Simulation summary

[r²SCAN+rVV10] initially clean diamond(100)-(2×1) with symmetric dimers after adsorption of 11.9 F atoms per nm², reaction 1/2 F2(g) → F(surface), A = 1.01 nm² per surface cell (remark: this method missed its lab check on metals; r2SCAN+rVV10's magnetism here may be an artefact): mean energy of reaction for building up this coverage from zero = -3.87 eV, ΔEr averaged over the coverage interval starting at 7.9 nm⁻² and ending at this coverage = -3.67 eV